First-principles data

amorphous Si<sub>2</sub>N<sub>2</sub>O with one added Ni atom, total cell charge 0, mean over cells of the lowest-energy site / r²SCAN (remark: a learned potential made the glass) / net Bader charge of Ni: 0.01 e / spin moment of the whole cell (N↑ − N↓): 0.0 Bohr magnetons